Simulation summary

[optB88-vdW] orthorhombic Ag2Au2TeSe in Cmm2 (remark: doubtful: the cell and its end members may not have kept one structure): ΔE_mix vs. P4mm Ag4TeSe and P4mm Au4TeSe = -36.27 meV per atom